* Ca2CuB (R3m): hybrid DFT (HSE06) (remark: doubtful) mean magnitude of the group velocity on the Fermi surface 4.154 10⁵ m/s